Computed values

| crystal | space group | case | functional | remark | result |
|---|---|---|---|---|---|
| Ag2Br6Ti | R-3 | - | rev-vdW-DF2 | - | formation energy per atom -1.0 eV atom⁻¹ |
| LaLiTe2 | R-3m | - | HSE | without LO-TO splitting | highest Γ-point phonon frequency 201 cm-1 |
| As2BaNa4 | R-3m | ε_biax = +3% in the (10-10) plane | HSE | - | average electron effective mass 0.11 m_0 |
| MgMn5Se6 | P-62m | - | PBEsol+SOC | - | DOS within ~0.4 eV of E_F 0.349 states/eV per atom; largest on-site spin moment 4.352 μ_B; maximum absolute m_orb over all atomic sites 0.010 μ_B |
| MgRuIn | Amm2 | -1.2% biaxial strain in the (001) plane | r2SCAN+D3(BJ) | - | atomic volume 16 A^3/atom |
| PtW8 | I4/mmm | - | r²SCAN | - | DOS within ~0.2 eV of E_F 0.737 states/eV per atom |
| Al6Cu6Ti | Immm | - | PET-OMat-S (machine-learned potential) | - | atomic volume 14 A^3/atom |
| Ba2CMo2O5 | P4/mmm | - | MACE-MPA-0 (machine-learned potential) | - | atomic volume 14 A^3/atom |
| BaHIO | P6_3mc | - | SevenNet-0 (machine-learned potential) | - | C44 5.77 GPa; ν_VRH 0.326; longitudinal wave velocity of the polycrystalline aggregate 2.898 km s⁻¹; transverse elastic wave velocity in the polycrystal 1.474 km s⁻¹; θ_D from the mean sound velocity 163.1 K |
| N2OTaY | P4mm | - | LAK | - | atomic volume 15 A^3/atom |
| Co6NbTi5 | Cmmm | under 4 GPa pressure | r²SCAN | - | spin polarization near the Fermi level 66.62 %; largest on-site spin moment 1.416 μ_B |
| SSeW | P3m1 | ε_biax = +0.75% in the (0001) plane | HSE06+D3 | - | lattice strain perpendicular to the (0001) planes -0.357 % |